| compound | space group | theory | remark | mixing enthalpy with respect to R3m Be3ZnSSe3 and R3m Be3ZnSTe3 [meV per atom] |
|---|---|---|---|---|
| Be3ZnSTeSe2 | Cm, No. 8 | HSE03 | doubtful: it includes the strain energy of another functional's geometry | 22.13 |